DFT results

Sc₅Si₃ (11-22) (P6₃/mcm, no. 193); r2SCAN+rVV10; surface formation energy 1.67 J/m2
Bi₂Mn₂Ba₂O (P6₃/mmc, no. 194); r2SCAN meta-GGA; E_form -1.26 eV/atom
NaTiSi2O6 (C2/c); r2SCAN meta-GGA (remark: the magnetic order is undecided); magnetic moment per atom 0.10 Bohr magnetons per atom
ZnCu₂SiTe₃S (P1, no. 1); r2SCAN meta-GGA; magnetic moment per atom 0.00 Bohr magnetons per atom
InScS₂ (P6₃/mmc, no. 194); the study of doping limits (r2SCAN, against HSE06's band edges); E_CBM − E_pin for n-type doping 0.59 eV; p-type pinning energy relative to the VBM -0.08 eV
Zn₁₆AgY₂ (0001) (R3m, no. 160); RPBE (remark: on the YZn3 side of (0001), C next to Y, H to Y and Zn); dissociative adsorption barrier of gas-phase CH₄ (RPBE) 1.502 eV; transition-state energy ETS for dissociative adsorption of CH₄ with the RPBE functional 1.50 eV
orthorhombic FeLaO₃, Oᵢ; r2SCAN+U; Eb of one added O atom -1.53 eV; relaxation volume Ω_rel of an interstitial oxygen atom 10.9 Å^3; Δμ_tot of the cell upon incorporation of a single O atom 0.00 μB; magnitude of the relaxation volume of a single O interstitial 10.91 Å^3
Sr₆Si₂O (P2₁/c, no. 14), Cdᵢ; the study of a defect (r2SCAN, against HSE06's band edges); ΔHf of the defect at EF = E_VBM + Eg/2 in its most favorable growth limit 1.71 eV; interstitial formation energy at mid-gap (elemental reference) 0.99 eV
GaBi₅Ag₁₈Se₁₈ (P3, no. 143), non-spin-polarized; r2SCAN+rVV10; cell volume per atom 24.2 Å³ per atom
HgLi₂SiO₄ (I-42m, no. 121); the study of doping limits (r2SCAN, against HSE06's band edges); E_CBM − E_pin for n-type doping 0.57 eV; p-type pinning energy relative to the VBM 0.69 eV
GdLaN₂ (R-3m, no. 166); r2SCAN+rVV10; computed E_gap 0.10 eV
AgPdTb₂ (1 1 1) (Fm-3m, no. 225); r2SCAN meta-GGA; surface formation energy 1.15 J/m2
Ga₄Co₂Mn (Immm, no. 71), V_Mn⁰; r2SCAN meta-GGA; total magnetic moment difference (cell with one vacancy minus perfect cell) 2.47 μB
RuZnLaSrO₆ (Pc, no. 7); r2SCAN meta-GGA; ρ_calc 6.56 g/cm^3; ΔE vs. competing phases -12 meV/atom; cohesive energy per atom 5.44 eV/atom
Rh₂Si (1 0 1) (I4/mcm, no. 140); r2SCAN meta-GGA; surface formation energy 1.97 J/m2
ScGe (Cmcm, no. 63); r2SCAN meta-GGA; modulus of rigidity (G) 64 GPa; Young's modulus (Y) 158 GPa
Li2CaAu3 (P63/mmc), (10-11) surface; r2SCAN meta-GGA; work function 3.12 eV
Rb2AuCd (R3m); r2SCAN+rVV10; bulk modulus B0 9 GPa
Mn₂MoP₁₂ (C2/c, no. 15); HSE06 hybrid DFT; computed minimum direct band gap 1.15 eV
GaSiO₃ (C2/c, no. 15); HSE06 hybrid DFT; computed minimum direct band gap 4.26 eV
Al₅CoGd (Cmcm, no. 63); r2SCAN+rVV10; cell volume per atom 18.5 Å³ per atom
MoHf₂Si₂ (P4/mbm, no. 127); r2SCAN meta-GGA; cell volume per atom 16.6 Å³ per atom
BaPd2Ge (Pmmn); r2SCAN meta-GGA; E_form -0.71 eV/atom
InEu₃O (Pm-3m, no. 221); a learned potential, quasi-harmonic to first order, on a structure that the potential relaxed and DFT didn't; thermal expansion coefficient along the c axis at 300 K from a machine-learned potential 16.8 10⁻⁶/K
FeI₂ (P-3m1, no. 164); r2SCAN+rVV10; ρ_calc 5.39 g/cm^3; ΔE vs. competing phases 43 meV/atom; cohesive energy per atom 2.89 eV/atom [experimental value: density = 5.3 g/cm³, cohesive energy = 2.47 eV per atom (heats of formation)]
ZnAlSbS (R3m); HSE06 hybrid DFT; computed minimum direct band gap 0.66 eV
Zn₃Pt₄Mn (P4/mmm, no. 123); r2SCAN meta-GGA; E_form -0.66 eV/atom
MgCu₂GeTe₄ (I-42m, no. 121); HSEsol; cell volume per atom 27.7 Å³ per atom
L10 PtCo (1 0 1) (P4/mmm, no. 123); r2SCAN meta-GGA; r²SCAN adsorption energy of H -0.54 eV; r²SCAN adsorption energy of S -1.796 eV; hydrogen adsorption energy minus sulfur adsorption energy with the r2SCAN meta-GGA functional 1.26 eV
normal spinel Al₂MgO₄; DD-RSH-CAM; computed DD-RSH-CAM band gap 9.40 eV
Al₂SiTe (I-42d, no. 122); HSE06 hybrid DFT; cell volume per atom 26.4 Å³ per atom
AlCuTeS (2 0 -1) (Cc, no. 9); r2SCAN meta-GGA; surface formation energy 0.46 J/m2